Computed values

Crystal	Space group	Theory	Result
Hf2Ni9Ti	R-3m	r²SCAN	energy of formation -0.47 eV per atom
B6Ti5	Cmmm	r2SCAN+DMFT at 600 K with a fixed double counting, paramagnetic	paramagnet's gap by DMFT 0.0 eV; mass enhancement by DMFT 1.14; electronic heat capacity coefficient γ by DMFT, per formula unit 10.2 mJ/(mol K²); largest instantaneous local moment along one axis by DMFT 1.56 μB; paramagnet's largest lasting local moment along one axis by DMFT 0.10 μB